Calculated properties

| Formula | Space group | System | Functional | Remark | Result |
|---|---|---|---|---|---|
| NiCoGe2 | Pmn21 | - | DFT (PBE) | - | energy of formation -0.27 eV/atom |
| AlGa2InO6 | R3 | - | DFT (PBEsol) | - | energy of mixing from Ga3AlO6 and In3AlO6 in the R3 structure 16.42 meV/atom |
| ZnCdMgO3 | P-3m1 | neutral oxygen vacancy (next to 6 Mg), 48-atom cell, from the pure elements | DFT (PBE) | - | defect formation energy 5.65 eV |
| ZrHfCl8 | P2 | - | PBE+D3(BJ) | - | volume 27.4 Å³/atom |
| Be2Br3Cl | Cm | - | HSE06 hybrid DFT | doubtful: it includes the strain energy of another functional's geometry | energy of mixing from BeBr2 and BeCl2 in the Ibam structure 0.769 meV/atom |
| WNb2HfO8 | Pmmm | - | PET-OMat-S (machine-learned potential) | - | highest zone-centre vibration of the computed cell 748.0 cm⁻¹ |
| In2SeS | P-6m2 | substitutional mercury impurity at the indium site (next to 1 In and 3 Se), 25% Hg | PBE+D3(BJ) | - | lattice constant a 3.971 Å; lattice constant c 15.87 Å; change in volume per atom -1.280 % |
| SnGaCu6 | P-6m2 | - | r2SCAN meta-GGA | - | lattice constant a 5.340 Å; lattice constant c 4.246 Å |
| (100) Pd4GeSi surface | C2/m | 13.2 Å film | DFT (PBEsol) | - | work function 4.61 eV |
| NbFeSb | F-43m | neutral Fe interstitial, 24-atom cell | DFT (PBE) | doubtful: the moment doesn't fit the electron count, so bands are partly filled on this k-mesh | computed gap between filled and empty levels 0.000 eV |
| PbSi5Ge3C3 | Cm | - | rSCAN | doubtful: it includes the strain energy of another functional's geometry | energy of mixing from PbSi5Ge6 and PbSi5C6 in the Cm structure 294.2 meV/atom |
| beta-Si3N4 | P63/m | (0001) surface, 7.3 Å film | r²SCAN+D4 | - | ionization energy 6.00 eV |
| NiFeB | Fmmm | - | DFT (PBEsol) | - | lattice constant a 4.148 Å; lattice constant b 6.969 Å; lattice constant c 7.123 Å; density 8.088 g/cm³; mean distance to the nearest neighbour 2.108 Å; shortest distance between two atoms 2.074 Å |
| (111) vacancy-ordered double perovskite cesium hexachlorostannate surface | Fm-3m | 17.9 Å film | PET-OMAD-S (machine-learned potential) | - | surface energy 0.05 J/m2 |
| Pt3Au | C2/c | (001) surface, 4.6 Å film | PW91 | doubtful: it includes the strain energy of another functional's geometry | surface energy 1.12 J/m2 |
| rock-salt TiN | Fm-3m | (110) surface, 5.9 Å film | DFT (PBEsol) | - | mean distance to the nearest neighbour 2.001 Å; distance between the film's outermost nuclei 4.408 Å; shortest distance between two atoms 1.964 Å |